- La3Cu2Sn2 (Immm, orthorhombic): DFT (LDA) N(E) within ~0.2 eV of EF 1.012 states/eV per atom, largest single-site spin moment (m_max) 0.000 μB
- Ti2Se3 (R-3c): r2SCAN+D3(BJ)-ATM N(E) within ~0.2 eV of EF 0.633 states/eV per atom